According to DFT (r2SCAN), the Cu-S pair (Cu on Mo's site and S on Mo's site) in cubic Mo (Im$\bar{3}$m) (108-site supercell, 4.59 Å apart, on lattice sites 4.46 Å apart, sharing 2 host neighbours) has a change in total relaxation volume on association of the two defects of -0.2 Å³, a largest shift in position of any host atom of 0.06 Å, a Bader charge on Cu of -0.38 e, a closest Cu-Mo contact of 2.74 Å, a Cu off-site displacement of 0.02 Å and a Bader charge on S of -1.04 e.
According to r²SCAN molecular dynamics, the recoil ejection of O from the surface of hydroxylated anatase TiO2(001), with 4.7 terminal OH per nm² (kick along the outward normal to the O atom, which has 2 O-Ti bonds to the surface and lies 1.62 Å below the highest atom, 1.28 nm² cell at 0 K) (remark: not checked against measurements) has a recoil energy at the ejection threshold of 10.1 eV and a minimum recoil energy for ejection over the removal energy at frozen geometry of 1.14.
At the DD-PBE0 on HSE06 geometries level, Li on Al's site next to Sc on Al's site in wurtzite AlN (P63mc) (charge -1, spin 1/2, about Cs symmetry) shows a total aluminum spin population of 0.00 electrons, a total lithium spin population of 0.02 electrons, a total nitrogen spin population of 0.98 electrons and a total scandium spin population of 0.00 electrons.
At the DFT (r2SCAN) level, an In atom (bonded to 6 O; 3.14 Å from the defect) at interstitial H (charge +1; as a hydroxyl; nearest metals In at 2.5 Å, In at 2.6 Å, In at 2.7 Å, In at 2.8 Å and In at 3.0 Å) in amorphous In2O3 (remark: not checked against measurements; a learned potential made the glass; without the cell's charged background, about 0.2 eV higher per unit of positive charge; with the core hole its sign may differ) shows an In 1s binding energy shift in the initial-state approximation, relative to the In mean in the pristine film of -0.15 eV and an In 1s binding energy shift without final-state effects, relative to the same atom in the absence of the defect of 0.01 eV.
At the CCSD(T)//ωB97X-D3(BJ) level, the gas-phase dissociative ionization e⁻ + VCl3(SMe) → VCl3 + SMe⁺ (rearranged) + 2 e⁻ (remark: not checked against measurements; some of this molecule's thresholds have a large triples correction) shows a thermochemical threshold at 0 K of 10.42 eV.
According to DFT (r2SCAN), a Zn atom (bonded to 4 O; 2.95 Å from the defect) at interstitial H (charge -1; as H on metal; nearest metals Zn at 1.6 Å, Zn at 1.8 Å, Zn at 3.0 Å, Zn at 3.6 Å and Ga at 3.7 Å) in amorphous In-Ga-Zn-O (In:Ga:Zn = 3:1:2) (remark: not checked against measurements; a learned potential made the glass; usually not the lowest form at this charge; includes a lasting rearrangement of the glass; without the cell's charged background, about 0.2 eV higher per unit of positive charge; with the core hole its sign may differ) has a Zn 1s binding energy shift in the initial-state approximation, relative to the Zn mean in the pristine film of 0.33 eV and a Zn 1s binding energy shift without final-state effects, relative to the same atom in the absence of the defect of -0.09 eV.
At the optB86b-vdW on r²SCAN geometries level, Pt$_{Zr}$ in cubic CZr (Fm$\bar{3}$m) (remark: not checked against measurements) shows a solution energy of Pt relative to bulk Pt and bulk Zr of 5.02 eV.
At the DFT (r2SCAN) level, a Ga atom (neighbours O at 1.86, 1.87 and 1.90 Å; H at 1.56 Å; nearest metal Ga at 2.99 Å; 1.56 Å from the defect) at interstitial H (charge -1; as H on metal; nearest metals Ga at 1.6 Å, Zn at 2.2 Å, Zn at 2.6 Å, Ga at 3.1 Å and Ga at 3.2 Å) in amorphous In-Ga-Zn-O (In:Ga:Zn = 1:2:1) (remark: such values missed their lab check; a learned potential made the glass; usually not the lowest form at this charge; includes a lasting rearrangement of the glass) shows a ⁷¹Ga C_Q of -20.1 MHz and an EFG tensor asymmetry of 0.67.
At the PBEsol (partly with r²SCAN force constants) + T-matrix and Boltzmann transport level, Sb$_{Zn}$ in SeZn (charge +1, no free-carrier scattering, 1e20 defects/cm³) (remark: the same calculation in r2SCAN missed its lab check on dopants that give free carriers; the defect's scattering is probably a little low; from a small supercell, whose images affect the defect strongly) shows a ⟨τ$_{ph}$-def⁻¹⟩ at 0.5 THz (IFC perturbation only) of 0.73 ns⁻¹, a ⟨τ$_{ph}$-def⁻¹⟩ at 1 THz (IFC perturbation only) of 62 ns⁻¹, a ⟨τ$_{ph}$-def⁻¹⟩ at 1.5 THz (IFC perturbation only) of 83 ns⁻¹, a ⟨τ$_{ph}$-def⁻¹⟩ at 2 THz (IFC perturbation only) of 49 ns⁻¹ and a ⟨τ$_{ph}$-def⁻¹⟩ at 3 THz (IFC perturbation only) of 15 ns⁻¹.
At the hybrid DFT (HSE06) level, O vacancy decorated with 2 H atoms near the (001) interface of monoclinic HfO$_2$ on amorphous SiO$_2$ (2.5 Å into the monoclinic HfO2 from interface 1) (remark: one site in one model; shallow levels aren't counted; the passivant doesn't stay bonded at the defect; its depth differs with its charge) shows a favoured charge state with the Fermi level at the valence band edge of monoclinic HfO$_2$ of 4 e and a stable charge state for a Fermi level at the conduction band bottom of monoclinic HfO$_2$ of -2 e.
According to hybrid DFT (HSE06), Ni$_{Y}$ in bixbyite O$_3$Y$_2$ (on the Y site with 6 O neighbours at a mean 2.28 Å, net spin 1 μB at charge -2 and 0 μB at charge -3, in a metastable form at charge -2) (remark: it has rearranged away from the named sites; the host also self-traps holes; such values missed their lab check) has a PL band width W(0 K) for hole capture by the -3 state of 0.47 eV.
According to DD-PBE0 on HSE06 geometries, C on B's site next to Si on B's site in h-BN (P63/mmc) (at the measured lattice, charge +1, spin 1/2, about C1 symmetry, nucleus: Si with 3 N at 1.68 to 1.74 Å, part of the defect and with the most spin) (remark: the isotropic part lacks core polarization) has a ²⁹Si isotropic hf coupling (A$_{xx}$ + A$_{yy}$ + A$_{zz}$)/3 of -918 MHz and a silicon-29 dipolar hyperfine coupling constant (A∥ − A$_{iso}$)/2 of -62.0 MHz.
At the DD-PBE0 on HSE06 geometries level, an Y$_{Hf}$-Ta$_{Hf}$ pair in monoclinic HfO$_2$ (charge -1, spin 1/2, about C1 symmetry, nucleus: Y with 7 O at 2.17 to 2.36 Å, part of the defect, 3.31 Å from the atom with the most spin) (remark: hardly checked against measurements for such a metal; the isotropic part lacks core polarization) shows a ⁸⁹Y Fermi contact coupling a$_{iso}$ of -1.23 MHz and a ⁸⁹Y dipolar hyperfine coupling constant T (A∥ = A$_{iso}$ + 2T) of -0.15 MHz.
At the DFT (r2SCAN) level, Na on Zn's site next to S on O's site in wurtzite ZnO (P63mc) (charge +1) (remark: such values missed their lab check, which had only other elements) shows an initial-state Zn 2p core-level binding energy shift relative to the pristine crystal for an atom 3.7 Å from the defect center of 1.76 eV.
At the DFT-LDA level, Al-P co-doped m-HfO$_2$ (P21/c), 9.38 cat% Al and 9.38 cat% P (stress-free, one quasi-random Hf26Al3P3O64 cell) (remark: not checked against measurements) shows a shortest lattice parameter of the pseudocubic cell of 5.018 Å, an intermediate axis length of the pseudocubic unit cell of 5.108 Å and a maximum pseudocubic lattice parameter of 5.269 Å.
At the HSE06 ΔSCF level, an In atom (bonded to 5 O at 2.07 to 2.18 Å; 2.6 Å from the defect's centre; 2.4 Å into the amorphous In2O3 from the interface) at an O vacancy (charge +2; at the interface) in a stack of amorphous HfO2 on amorphous In2O3 (remark: atoms' shifts narrowly missed their lab check; one small model of the interface; includes a wider rearrangement of the stack) shows an In 3d chemical shift relative to the same atom in the absence of the defect of 0.44 eV.
According to PBEsol on HSE06 geometries, a Li$_{Ga}$-Cl$_{O}$ pair in monoclinic Ga$_2$O$_3$ (charge 0, spin 1/2, on the Ga site with 4 O at a mean 1.84 Å and the O site with 3 Ga at a mean 1.91 Å, about C1 symmetry, nucleus: O with 1 Li at 1.88 Å and 2 Ga at 1.89 to 2.00 Å, with the most spin) has an a$_{iso}$(¹⁷O) of -29.8 MHz, an anisotropic ¹⁷O hyperfine coupling constant b (A∥ = a + 2b) of -86.3 MHz, an e²qQ/h for ¹⁷O of -6.65 MHz and a local spin population from Voronoi analysis of 0.568 electrons.
According to rev-vdW-DF2 + harmonic transition-state theory, inward diffusion of S at the Si/Ti-terminated C54-TiSi2(131) surface (axes a < b < c, 1.4 S atoms/nm², from its most stable site on the surface to that 2.15 to 4.3 Å deep) (remark: not checked against measurements; rough, as the saddle is mainly a motion of other atoms; the saddle leads to a state with a displaced host atom) has a common logarithm of the first-order rate constant (s⁻¹) at 200 °C of -41.1, a common logarithm of the first-order rate constant (s⁻¹) at 300 °C of -31.7 and a common logarithm of the first-order rate constant (s⁻¹) at 400 °C of -25.1.
According to rev-vdW-DF2, P migration toward the surface in the Si-terminated hexagonal MoSi$_2$(10$\bar{1}$1) slab (1.4 P atoms/nm², from its most stable site up to 2.15 Å deep to that on the surface) (remark: not checked against measurements; a host atom moved far off its site; metastable, as a structure with a displaced host atom lies over 1 eV lower; the saddle leads to a state with a displaced host atom) has an overall electronic energy barrier (w/o ZPVE) of 0.70 eV, a zero-point energy correction to the barrier of -0.02 eV and a prefactor of the rate constant at 300 °C of 6.5e+12 s⁻¹.
At the hybrid DFT (HSE06) level, OH-decorated Si dangling bond with three Si back-bonds near the Al$_2$O$_3$/Si(001) interface (0.6 Å into the Si from interface 2, the lower (001) face of Si against Al2O3) (remark: one site in one model; shallow levels aren't counted; a lower structure may be missing; its depth differs with its charge) shows a charge state stable for all Fermi levels in the Si band gap of 0.00 e.
According to PBEsol on HSE06 geometries, Be$_{Si}$ in alpha-quartz O$_2$Si (P3$_2$21) (charge -1, spin 1/2, about C1 symmetry, nucleus: Si with 4 O at 1.61 Å, 4.25 Å from the atom with the most spin) (remark: the isotropic part lacks core polarization) has a ²⁹Si isotropic hf coupling (A$_{xx}$ + A$_{yy}$ + A$_{zz}$)/3 of -3.00 MHz and a silicon-29 dipolar hyperfine coupling constant (A∥ − A$_{iso}$)/2 of -0.41 MHz.
At the ωB97X-D3(BJ) level, the transition state of the gas-phase oxidative addition RhCl(CO) + H2S → RhH(SH)Cl(CO) (triplet path) shows a r(S–H) for the bond being broken of 1.84 Å, a Mayer bond index of the breaking S···H bond of 0.33, an interatomic distance R(Rh-S) of the incipient bond of 2.30 Å, a Mayer bond index for the forming Rh-S bond of 0.81, an interatomic distance R(Rh-H) of the incipient bond of 1.63 Å and a Mayer bond index for the forming Rh-H bond of 0.59.
At the r²SCAN ΔSCF on r²SCAN+rVV10 geometries level, a Cl atom (bonded to W; Cl-W 2.35 Å) of intact adsorbed WCl6 on clean (111) surface of iridium (coverage 0.98 per nm²) (remark: not checked against measurements; at best metastable, as a reacted form is lower) shows a Cl 2p3/2 BE shift, initial-state part (adsorbate-free surface WF added, reference: Cl bonded to W in gas-phase WCl$_6$) of -0.84 eV.
According to rev-vdW-DF2, an ordered monolayer of the carboxylic acid C13H10O2 (R-COOH → RCOO* + H*, R = biphenyl-4-yl, H* on a surface anion) on clean GaN(10$\bar{1}$0) surface (4.06 molecules per nm², 2 per cell) has an average number of bonds anchoring the adsorbate to the surface of 1.5 per molecule and an average distance from the adsorbate's O to the surface Ga atoms it is bonded to of 1.95 Å.
At the DFT (PBEsol) level, a kink in the B step (close-packed, with a triangular microfacet) on the (111) surface of cubic Ni (Fm$\bar{3}$m) (unreconstructed, from the vicinal (9 11 5) surface with kinks 6.1 Å apart and terraces 7.1 Å wide, mean over the Ni atoms with 9 neighbours within 2.94 Å) shows a displacement u$_⊥$ from the bulk lattice site (normal to the vicinal plane, positive outwards) of -0.02 Å, an average bond length change relative to bulk of -0.7 %, a centre of the occupied d band (ε$_d$ − E$_F$) of -1.84 eV and an atomic magnetic moment of 0.69 μ_B.
At the HSE06 on r²SCAN+rVV10 geometries level, polar o-ZrO$_2$ with 6.25% of the cations replaced by Er and 1.56% of the O sites left vacant as compensation ((111) film at 0% biaxial strain, one quasi-random Zr30Er2O63 cell, lowest unconstrained path found for polarization reversal in 32 formula units) (remark: not checked against measurements) shows a ferroelectric switching barrier of 28.3 meV per formula unit.
According to LAK on r²SCAN geometries, an O atom (bonded to 2 In and 2 Zn at 1.95 to 2.21 Å) in amorphous In-Zn oxide (In:Zn = 1:5) (defect-free, quenched sample 6) (remark: such values missed their lab check; a learned potential made the glass; the sign means little, as η is near 1) has a ¹⁷O quadrupolar coupling constant C_Q of -2.12 MHz.
At the DFT (r2SCAN) level, an O atom (bonded to 1 In and 2 Ga; 3.62 Å from the defect) at an O vacancy holding two H (charge 0; as two H on metals; the missing O was bonded to 3 Ga; nearest metals Ga at 2.0 Å, Ga at 2.1 Å, Ga at 2.5 Å, Ga at 3.4 Å and In at 3.5 Å) in amorphous In-Ga-O with In:Ga = 1:5 (remark: not checked against measurements; a learned potential made the glass; with the core hole its sign may differ) shows an O 1s binding energy shift in the initial-state approximation, relative to the O mean in the pristine film of -0.10 eV and an O 1s binding energy shift without final-state effects, relative to the same atom in the absence of the defect of -0.05 eV.
According to DFT (r2SCAN), an O atom (bonded to 2 In and 2 Zn; 3.38 Å from the defect) at an O vacancy (charge +2; the missing O was bonded to 3 In and 1 Zn; nearest metals In at 2.0 Å, Zn at 2.3 Å, In at 2.4 Å, In at 2.7 Å and In at 3.5 Å) in amorphous In-Zn-O with In:Zn = 1:3 (remark: not checked against measurements; a learned potential made the glass; includes a lasting rearrangement of the glass; without the cell's charged background, about 0.2 eV higher per unit of positive charge; with the core hole its sign may differ) has an O 1s binding energy shift in the initial-state approximation, relative to the O mean in the pristine film of 0.04 eV and an O 1s binding energy shift without final-state effects, relative to the same atom in the absence of the defect of -0.01 eV.
At the DFT (r2SCAN) level, an O atom (bonded to 2 Ga and 1 Zn; 3.75 Å from the defect) at interstitial H (charge +1; as a hydroxyl; nearest metals Ga at 2.4 Å, Ga at 2.6 Å, Zn at 2.6 Å, Ga at 2.6 Å and Zn at 3.2 Å) in amorphous Ga-Zn oxide (Ga:Zn = 2:1) (remark: not checked against measurements; a learned potential made the glass; without the cell's charged background, about 0.2 eV higher per unit of positive charge; with the core hole its sign may differ) shows an O 1s binding energy shift in the initial-state approximation, relative to the O mean in the pristine film of -0.02 eV and an O 1s binding energy shift without final-state effects, relative to the same atom in the absence of the defect of 0.15 eV.
At the DFT (r2SCAN) level, a single interstitial Ru atom in a-TiSi$_2$O$_6$ (charge +2, mean over cells) (remark: a learned potential made the glass) shows a QTAIM charge of Ru at the transition state of migration of 1.21 e, a total spin magnetic moment at the top of the migration barrier of 1 μ_B, a nearest-neighbour distance of Ru at the migration saddle point of 2.00 Å and an E$_{strain}$(TS) of the amorphous host, migration of 2.42 eV.
According to ωB97M-V/C-PCM//B3LYP-D4, the aqueous cleavage of the Si-N bond of Si(OPO(OH)2)(OH)2-NHSiH3 (a cluster model of nitride in phosphoric acid) by HF2⁻ with NH4⁺ (3 further explicit waters, etchant at 1 mol/L, its parts already together, associative path) (remark: this method missed its lab check) has a complexation free energy at 25 °C (reactant complex minus separated reactants) of 15.1 kJ/mol, a Gibbs energy of activation for TS1 measured from the separated reactants (Si-F formation and H transfer, 25 °C) of 29.0 kJ/mol, a relative Gibbs energy of the intermediate adduct (25 °C, separated reactants taken as zero) of -35.9 kJ/mol, a Gibbs free energy change ΔG on going from the separated reactants to the second TS (Si–N scission) at 25 °C of -22.0 kJ/mol and a G(product complex) − G(separated reactants) at 25 °C of -76.0 kJ/mol.